1. Rb4OsO4 (No. 87): DFT-r2SCAN ⟨μ_spin(Os)⟩ including induced moments 2 μ_B
2. KTl2Co2F7 (C2): r2SCAN+U ⟨μ_spin(Co)⟩ including induced moments 3 μ_B
3. K3NaOs2O9 (No. 194): DFT-r2SCAN ⟨μ_spin(Os)⟩ including induced moments 0.94 μ_B
4. MgNiFe4O8 (No. 160): DFT-r2SCAN ⟨μ_spin(Ni)⟩ including induced moments 1.96 μ_B
5. La2ZnMnO6 (No. 148): r2SCAN+U ⟨μ_spin(Mn)⟩ including induced moments 3 μ_B
6. PtCrSbO6 (No. 102): r2SCAN+U ⟨μ_spin(Cr)⟩ including induced moments 3 μ_B
7. Ra2NbF8 (No. 8): DFT-r2SCAN ⟨μ_spin(Nb)⟩ including induced moments 1 μ_B
8. ScVCl6 (No. 15): r2SCAN+U+rVV10 ⟨μ_spin(V)⟩ including induced moments 2 μ_B
9. PbEu2I6 (No. 166): r2SCAN+U ⟨μ_spin(Eu)⟩ including induced moments 6.96 μ_B
10. Sr3OsN3 (No. 176): DFT-r2SCAN ⟨μ_spin(Os)⟩ including induced moments 1.91 μ_B
11. K2MnP2S6 (No. 14): r2SCAN+rVV10 ⟨μ_spin(Mn)⟩ including induced moments 5 μ_B
12. NiAl2TeO6 (No. 15): r2SCAN+U ⟨μ_spin(Ni)⟩ including induced moments 2 μ_B
13. MoSBr3 (C2/c): r2SCAN+U+rVV10 ⟨μ_spin(Mo)⟩ including induced moments 2 μ_B
14. Rb2Cu2MnCl6 (No. 12): r2SCAN+U+rVV10 ⟨μ_spin(Mn)⟩ including induced moments 5 μ_B
15. CrMnAlB2 (No. 38): DFT-r2SCAN (remark: With all its spins parallel, the crystal lies 59 meV per spin above this order in r2SCAN, which is far less than in the model. So its spins don't follow the model, and none of these values can be relied on) ⟨μ_spin(Cr)⟩ including induced moments 0.51 μ_B, ⟨μ_spin(Mn)⟩ including induced moments 1.76 μ_B
16. Na2MnP5O15 (P21/m): r2SCAN+U ⟨μ_spin(Mn)⟩ including induced moments 4 μ_B
17. YMn2Si2C (No. 123): DFT-r2SCAN ⟨μ_spin(Mn)⟩ including induced moments 2.28 μ_B
18. Eu2IrH5 (I4mm): r2SCAN+U ⟨μ_spin(Eu)⟩ including induced moments 7 μ_B
19. La2FeRhSi2 (No. 115): DFT-r2SCAN (remark: With all its spins parallel, the crystal lies 21 meV per spin above this order in r2SCAN, which is far less than in the model. So its spins don't follow the model, and none of these values can be relied on) ⟨μ_spin(Fe)⟩ including induced moments 1.94 μ_B
20. EuCr2As2 (I4/mmm): r2SCAN+U ⟨μ_spin(Eu)⟩ including induced moments 7.05 μ_B, ⟨μ_spin(Cr)⟩ including induced moments 3.25 μ_B
21. NaAgZr2F11 (No. 2): DFT-r2SCAN ⟨μ_spin(Ag)⟩ including induced moments 1 μ_B
22. A15 trichromium silicide: DFT-r2SCAN (remark: With all its spins parallel, the crystal lies 8.0 meV per spin above this order in r2SCAN, which is far less than in the model. So its spins don't follow the model, and none of these values can be relied on) ⟨μ_spin(Cr)⟩ including induced moments 0.96 μ_B
23. SrZnMnF6 (No. 149): r2SCAN+U ⟨μ_spin(Mn)⟩ including induced moments 5 μ_B
24. W2FeB2 (No. 71): DFT-r2SCAN ⟨μ_spin(Fe)⟩ including induced moments 1.57 μ_B
25. K3FeAs2 (Ibam): DFT-r2SCAN ⟨μ_spin(Fe)⟩ including induced moments 4.3 μ_B
26. LaCrPoO6 (No. 163): DFT-r2SCAN ⟨μ_spin(Cr)⟩ including induced moments 2.75 μ_B
27. Li4CrNbTe2O12 (No. 1): DFT-r2SCAN ⟨μ_spin(Cr)⟩ including induced moments 3 μ_B
28. Rb3FeO3 (C2/m): DFT-r2SCAN ⟨μ_spin(Fe)⟩ including induced moments 4.88 μ_B
29. La2Co2Ge (No. 15): DFT-r2SCAN (remark: With all its spins parallel, the crystal lies 4.2 meV per spin above this order in r2SCAN, which is far less than in the model. So its spins don't follow the model, and none of these values can be relied on) ⟨μ_spin(Co)⟩ including induced moments 0.80 μ_B
30. Na2MnS3 (No. 12): DFT-r2SCAN ⟨μ_spin(Mn)⟩ including induced moments 3 μ_B
31. Rb2NaPdF6 (No. 139): DFT-r2SCAN ⟨μ_spin(Pd)⟩ including induced moments 1 μ_B
32. LaMnN2 (No. 59): DFT-r2SCAN ⟨μ_spin(Mn)⟩ including induced moments 3.61 μ_B